{"formula": "ordered Ga0.5In0.5As0.5Sb0.5", "sg": "R3m", "xc": "PBEsol+D3(BJ)", "average volume per atom [Å³ per atom]": 27.4}